With HSE03, we obtain for a substitutional vanadium impurity at the molybdenum site (site 2 of 2) in WMoS2Se2 [Pm] (1 in 4) a calculated HOMO-LUMO gap of 0.000 eV.